According to PBE0-1/3, BeCN2 in I-4m2 has a computed energy gap of 6.48 eV.
According to HSE, YZrZnCd in I4/mmm has a computed energy gap of 0.00 eV.
According to HSE, BeCd2ZnS4 in R3m (+2.4% uniaxial strain along [11-20], other dimensions held) has a computed energy gap of 2.57 eV.
At the M11-L level, TiMoSi in P-62m, #189 shows a computed energy gap of 0.00 eV.